1. Mg2Zn5O7 [C2/m]: DFT (r2SCAN) lattice constant a 9.970 Å, lattice constant b 3.007 Å, lattice constant c 9.012 Å